{"compound": "YAlSi", "space_group": "P-6m2", "method": "PBEsol", "remark": "doubtful", "e-ph resistivity at 300 K (I ∥ ab) [μΩ cm]": 23.43, "ρc (phonon-limited, 300 K) [μΩ cm]": 25.89, "electron-phonon coupling strength λ": 0.108, "electronic mean free path at T = 300 K [nm]": 26.11}
{"compound": "Nb2CSb", "space_group": "R-3m", "method": "r2SCAN", "e-ph resistivity at 300 K (I ∥ ab) [μΩ cm]": 40.88, "ρc (phonon-limited, 300 K) [μΩ cm]": 65.76, "electron-phonon coupling strength λ": 1.031, "electronic mean free path at T = 300 K [nm]": 2.459}
{"compound": "TiSb2", "space_group": "I4/mmm", "method": "r2SCAN", "e-ph resistivity at 300 K (I ∥ ab) [μΩ cm]": 36.23, "ρc (phonon-limited, 300 K) [μΩ cm]": 43.74, "electron-phonon coupling strength λ": 0.866, "electronic mean free path at T = 300 K [nm]": 3.461}
{"compound": "Hf2TaW2N5", "space_group": "P3m1", "system": "using the Ti2TaW2N5 cell parameters", "method": "PBEsol", "e-ph resistivity at 300 K (I ∥ ab) [μΩ cm]": 18.97, "ρc (phonon-limited, 300 K) [μΩ cm]": 90.86, "electron-phonon coupling strength λ": 0.245, "electronic mean free path at T = 300 K [nm]": 9.888}